FeSi3 (space group Imma) by r2SCAN meta-GGA (remark: the magnetic order is undecided) -> largest atomic moment 0.25 μB, magnetisation 0.03 T, size of the spin polarisation at Fermi level 6 %, lead of parallel spins over the best other order -1 meV per magnetic atom
YMn₃B₂ (space group P6/mmm, #191) by r2SCAN meta-GGA -> largest atomic moment 2.39 μB, magnetisation 1.07 T, size of the spin polarisation at Fermi level 53 %, lead of parallel spins over the best other order 44 meV per magnetic atom
Al₃MoSi₂O₁₀ (space group Pm, #6) by r2SCAN meta-GGA -> largest atomic moment 1.17 μB, magnetisation 0.00 T, lead of parallel spins over the best other order -200 meV per magnetic atom
BaAl8V4O17 (space group P63/mmc) by r2SCAN+U -> largest atomic moment 2.10 μB, magnetisation 0.00 T, lead of parallel spins over the best other order -462 meV per magnetic atom
Ba6Ni3Sc2IrO18 (space group P3m1) by r2SCAN+U -> largest atomic moment 1.05 μB, magnetisation 0.00 T, lead of parallel spins over the best other order -20 meV per magnetic atom
ZnFeInO4 (space group P-6m2) by r2SCAN+U -> largest atomic moment 3.83 μB, magnetisation 0.00 T, lead of parallel spins over the best other order -198 meV per magnetic atom
Pt₃RhO₅ (space group P2/m, #10) by r2SCAN meta-GGA -> largest atomic moment 0.22 μB, magnetisation 0.00 T, size of the spin polarisation at Fermi level 3 %, lead of parallel spins over the best other order -7 meV per magnetic atom
Fe₂Ti₂O₇ (space group C2/m, #12) by r2SCAN+U -> largest atomic moment 3.88 μB, magnetisation 0.00 T, lead of parallel spins over the best other order -126 meV per magnetic atom
BaCu₂O₃ (space group I4₁/amd, #141) by r2SCAN+U -> largest atomic moment 0.61 μB, magnetisation 0.00 T, lead of parallel spins over the best other order -35 meV per magnetic atom
FeOsO₄ (space group I4₁md, #109) by r2SCAN+U -> largest atomic moment 3.90 μB, magnetisation 0.00 T, lead of parallel spins over the best other order -84 meV per magnetic atom
Gd₂Nb₂O₇ (space group Fd3̄m, #227) by r2SCAN meta-GGA (remark: the magnetic order is undecided) -> largest atomic moment 6.84 μB, magnetisation 0.00 T, size of the spin polarisation at Fermi level 0.00 %
Ga₃CrTe₆ (space group P2/c, #13) by r2SCAN+rVV10 (remark: the magnetic order is undecided) -> largest atomic moment 3.21 μB, magnetisation 0.12 T, size of the spin polarisation at Fermi level 57 %, lead of parallel spins over the best other order 0.0 meV per magnetic atom
MnSc₂HfSe₆ (space group P6₃/mcm, #193) by r2SCAN+rVV10 (remark: the magnetic order is undecided) -> largest atomic moment 4.16 μB, magnetisation 0.23 T, size of the spin polarisation at Fermi level 34 %, lead of parallel spins over the best other order 1 meV per magnetic atom
Y₂ZnNiSe₅ (space group P1, #1) by r2SCAN+rVV10 -> largest atomic moment 1.30 μB, magnetisation 0.00 T, size of the spin polarisation at Fermi level 10 %
Ti₅O₈ (space group R3, #146) by r2SCAN+U (remark: the magnetic order is undecided) -> largest atomic moment 0.68 μB, magnetisation 0.00 T, lead of parallel spins over the best other order -3 meV per magnetic atom
CaFeN₂ (space group Fdd2, #43) by r2SCAN meta-GGA -> largest atomic moment 2.41 μB, magnetisation 0.00 T, size of the spin polarisation at Fermi level 0.00 %, lead of parallel spins over the best other order -442.6 meV per magnetic atom
RuWO₆ (space group P2₁/c, #14) by r2SCAN+rVV10 (remark: the magnetic order is undecided) -> largest atomic moment 0.34 μB, magnetisation 0.00 T, size of the spin polarisation at Fermi level 0.00 %, lead of parallel spins over the best other order -1 meV per magnetic atom
MnAuSi₂ (space group Pmm2, #25) by r2SCAN meta-GGA (remark: the magnetic order is undecided) -> largest atomic moment 4.31 μB, magnetisation 0.15 T, size of the spin polarisation at Fermi level 12 %, lead of parallel spins over the best other order -7 meV per magnetic atom
MgMn₃Ni₄ (space group P4/mmm, #123) by r2SCAN meta-GGA -> largest atomic moment 3.79 μB, magnetisation 1.69 T, size of the spin polarisation at Fermi level 2 %, lead of parallel spins over the best other order 60 meV per magnetic atom
Mn2Sn2O5 (space group P-1) by r2SCAN+U+rVV10 -> largest atomic moment 4.19 μB, magnetisation 0.00 T, lead of parallel spins over the best other order -36 meV per magnetic atom
MgNi₂Fe₂Sn₂Se₇ (space group Immm, #71) by r2SCAN+rVV10 -> largest atomic moment 3.19 μB, magnetisation 0.05 T, size of the spin polarisation at Fermi level 61 %, lead of parallel spins over the best other order -220 meV per magnetic atom
Mn₂Ga₆P (space group P4/mmm, #123) by r2SCAN meta-GGA -> largest atomic moment 3.17 μB, magnetisation 0.00 T, size of the spin polarisation at Fermi level 0.00 %, lead of parallel spins over the best other order -155 meV per magnetic atom
Ti24CrAl7 (space group P-6m2) by r2SCAN meta-GGA -> largest atomic moment 3.07 μB, magnetisation 0.00 T, size of the spin polarisation at Fermi level 0.00 %, lead of parallel spins over the best other order -11 meV per magnetic atom
LiCa₂Mn₂P₃ (space group Cmcm, #63) by HSE06 hybrid DFT -> largest atomic moment 4.09 μB, magnetisation 0.00 T, lead of parallel spins over the best other order -241 meV per magnetic atom
V₃Fe₅Zn₂ (space group Cm, #8) by r2SCAN meta-GGA (remark: the magnetic order is undecided) -> largest atomic moment 2.66 μB, magnetisation 0.71 T, size of the spin polarisation at Fermi level 16 %
Ag₂ZnRuO₄ (space group Pmma, #51) by r2SCAN meta-GGA -> largest atomic moment 1.11 μB, magnetisation 0.00 T, lead of parallel spins over the best other order -22 meV per magnetic atom
Th5CdAs4 (space group R3m) by r2SCAN+rVV10 (remark: the magnetic order is undecided) -> largest atomic moment 0.11 μB, magnetisation 0.02 T, size of the spin polarisation at Fermi level 11 %
GdAc₅O₈ (space group P3m1, #156) by r2SCAN meta-GGA -> largest atomic moment 6.89 μB, magnetisation 0.00 T, lead of parallel spins over the best other order -31 meV per magnetic atom
La₃CuO₄N (space group C2/m, #12) by r2SCAN meta-GGA -> largest atomic moment 0.38 μB, magnetisation 0.00 T, lead of parallel spins over the best other order -48.1 meV per magnetic atom
Mn₃Ni (space group P4̄m2, #115) by r2SCAN meta-GGA (remark: the magnetic order is undecided) -> largest atomic moment 3.63 μB, magnetisation 0.00 T, size of the spin polarisation at Fermi level 0.00 %, lead of parallel spins over the best other order -220 meV per magnetic atom
Ti₃PtP₂ (space group Pm, #6) by r2SCAN+rVV10 -> largest atomic moment 0.57 μB, magnetisation 0.02 T, size of the spin polarisation at Fermi level 3 %, lead of parallel spins over the best other order -4 meV per magnetic atom
Tb₂Mo₂Fe₁₅ (space group R3̄m, #166) by r2SCAN meta-GGA (remark: 4f moments left out) -> largest atomic moment 2.86 μB, magnetisation 1.58 T, size of the spin polarisation at Fermi level 36 %, lead of parallel spins over the best other order 117 meV per magnetic atom